DFT results

According to DFT-r2SCAN, Ti2MnCoIr2Ga2 (space group P-4m2, tetragonal) has a closest Ti–Co contact distance of 2.59 Å, a closest Ti–Ir contact distance of 2.59 Å, a closest Co–Ga contact distance of 2.60 Å, a closest Ir–Ga contact distance of 2.60 Å and a closest Mn–Ga contact distance of 2.65 Å.
At the DFT-r2SCAN level, Sr4AgAu (space group P4/mmm, tetragonal) shows a closest Sr–Au contact distance of 3.31 Å and a closest Sr–Ag contact distance of 3.37 Å.